Computed values

harmonic transition-state theory on rev-vdW-DF2 gives the reaction MoF* → Mo* + F* on Mo(321) (remark: this method missed its lab check on barriers) a decadic logarithm of the forward rate coefficient in s⁻¹ at 200 °C of 8.7, a decadic logarithm of the forward rate coefficient in s⁻¹ at 300 °C of 9.3, a decadic logarithm of the forward rate coefficient in s⁻¹ at 400 °C of 9.8 and a 300 °C reverse rate constant per site at unit coverages, log10(k/s⁻¹) of 7.9.
harmonic transition-state theory on r²SCAN+rVV10//rev-vdW-DF2 predicts that the surface step N2H4* + O* → NH2NH* + OH* on an Ru(0001) slab carrying 9.8 preadsorbed O atoms per nm² (1.02 nm² cell) (remark: the same calculation in rev-vdW-DF2 missed its lab check on clean surfaces' barriers; the layer rearranges into a higher form than its reference, and a lower one may exist) has a log10 of the forward rate constant in s⁻¹ at 200 °C, per site at unit coverages of 6.3, a log10 of the forward rate constant in s⁻¹ at 300 °C, per site at unit coverages of 7.4, a log10 of the forward rate constant in s⁻¹ at 400 °C, per site at unit coverages of 8.2 and a 300 °C reverse rate constant per site at unit coverages, log10(k/s⁻¹) of 4.9.
harmonic transition-state theory on r²SCAN+rVV10//rev-vdW-DF2 gives the bond scission of adsorbed CH2C(O)CHC(CH2)O that gives CH2C(O)CHC(CH)O* and H* on rhodium (111) (remark: the same calculation in rev-vdW-DF2 missed its lab check on barriers; the slab's lower magnetic state isn't used) a decadic logarithm of the forward rate coefficient in s⁻¹ at 200 °C of 2.0, a decadic logarithm of the forward rate coefficient in s⁻¹ at 300 °C of 4.1, a decadic logarithm of the forward rate coefficient in s⁻¹ at 400 °C of 5.5 and a 300 °C reverse rate constant per site at unit coverages, log10(k/s⁻¹) of 7.5.